First-principles data

Formula & System & Theory & Result \\
\hline
the reactant complex of the gas-phase ligand exchange Pt(CH3)Cl(CO)2 + Al(CH3)3 → Pt(CH3)2(CO)2 + Al(CH3)2Cl & singlet & ωB97X-D3(BJ) & Pt-Cl distance (bond that the reaction breaks) 2.33 Å; Pt-Cl Mayer bond order (bond that the reaction breaks) 0.60; Al-C distance (bond that the reaction breaks) 1.97 Å; Al-C Mayer bond order (bond that the reaction breaks) 1.01; Pt-C distance (bond that the reaction forms) 3.48 Å; Pt-C Mayer bond order (bond that the reaction forms) 0.04 \\
vapor-phase conversion of PtCl2(CO)2 and GeH4 into PtHCl(CO)2 and GeH3Cl by exchange of ligands & - & ωB97X-D3(BJ) & Pt-Cl distance (reacting bond in the first reactant) 2.28 Å; Pt-Cl Mayer bond order (reacting bond in the first reactant) 0.81; Hirshfeld charge on the Pt in the first reactant 0.33 e; Ge-H distance (reacting bond in the second reactant) 1.53 Å; Ge-H Mayer bond order (reacting bond in the second reactant) 0.96; Hirshfeld charge on the Ge in the second reactant 0.24 e \\